Calculated properties

1. initially bare Al(111), then modified (added O: 1.2 per nm²), recoil ejection of AlO from the surface, kick along the outward normal to the group AlO as a whole with ligands that it shared with its neighbours, which has 9 Al-Al and 2 O-Al bonds to the surface and whose Al lies 0.76 Å below the highest atom, 0.83 nm² cell at 0 K, one trajectory after a recoil of 11.1 eV: r²SCAN molecular dynamics force pulling the AlO back (at 7.67 fs) 2.80 eV/Å, force pulling the AlO back (at 15.41 fs) 3.05 eV/Å, force pulling the AlO back (at 23.23 fs) 2.62 eV/Å, force pulling the AlO back (at 32.59 fs) 2.01 eV/Å, force pulling the AlO back (at 42.27 fs) 1.95 eV/Å, force pulling the AlO back (at 53.71 fs) 2.00 eV/Å